Simulation summary

With HSE06 ΔSCF on r2SCAN+rVV10 geometries, we obtain for an O atom (in Cl2MoO2; bonded to Mo, and to Ga of the surface) of reacted MoO2Cl2 (turned into Cl2FMoO2 (with F from the slab, on F and Ga)) on GaN(10-10), with one F on each top Ga and one H on each top N (coverage 1.01 per nm²) (remark: not checked against measurements; other products may be lower) an O 1s BE shift (reference: O attached to Mo in MoO2Cl2 vapor) of -1.37 eV.